Simulation summary

[r²SCAN on HSE06 geometries] hafnon (hafnium(IV) silicate), Y-H pair (Y_Hf–H_i), charge -1, spin 1/2, about C1 symmetry, nucleus: H with 2 Si at 1.87 to 1.97 Å, 4 O at 1.90 to 2.11 Å and 1 Y at 2.71 Å, part of the defect and with the most spin (remark: this charge is never the stable one): isotropic ¹H hyperfine coupling a = 1243 MHz, axial ¹H hyperfine coupling b (A∥ = a + 2b) = -4.52 MHz, net spin on the atom (in its Voronoi cell) = 0.583 electrons
[DD-PBE0 on HSE06 geometries] theta-Al2O3 (C2/m), Hf on Al's site next to interstitial H, charge -1, spin 1/2, on the Al site with 6 O at a mean 1.93 Å, about Cs symmetry, nucleus: H with 2 Al at 1.77 Å and 1 Hf at 1.96 Å, part of the defect, 1.96 Å from the atom with the most spin: isotropic ¹H hyperfine coupling a = -26.2 MHz, axial ¹H hyperfine coupling b (A∥ = a + 2b) = 7.94 MHz, net spin on the atom (in its Voronoi cell) = 0.109 electrons
[PBEsol on HSE06 geometries] HfO2 (Pca21), Ta on Hf's site next to interstitial H, charge -3, spin 1/2, about C1 symmetry, nucleus: H with 1 Ta at 1.79 Å and 2 Hf at 2.04 to 2.22 Å, part of the defect, 1.79 Å from the atom with the most spin (remark: the electron may be partly the host's own): isotropic ¹H hyperfine coupling a = -18.7 MHz, axial ¹H hyperfine coupling b (A∥ = a + 2b) = -6.43 MHz, net spin on the atom (in its Voronoi cell) = 0.069 electrons
[PBEsol on HSE06 geometries] ordered Hf0.5Zr0.5O2 (Pc), Mg-H pair (Mg_Hf–H_i), polar orthorhombic phase, Hf and Zr in alternate (001) planes, charge 0, spin 1/2, about C1 symmetry, nucleus: H with 1 O at 0.98 Å, 1 Mg at 2.14 Å and 1 Zr at 2.54 Å, part of the defect, 2.98 Å from the atom with the most spin (remark: this charge is never the stable one): isotropic ¹H hyperfine coupling a = -0.32 MHz, axial ¹H hyperfine coupling b (A∥ = a + 2b) = 1.76 MHz, net spin on the atom (in its Voronoi cell) = 0.000 electrons
[HSE06 hybrid DFT] anatase (titanium(IV) oxide), Al-H pair (Al_Ti–H_i), charge +1, spin 1/2, about Cs symmetry, nucleus: H with 1 O at 0.98 Å, part of the defect, 3.83 Å from the atom with the most spin (remark: a lower, rearranged state exists): isotropic ¹H hyperfine coupling a = -0.41 MHz, axial ¹H hyperfine coupling b (A∥ = a + 2b) = 1.20 MHz, net spin on the atom (in its Voronoi cell) = 0.000 electrons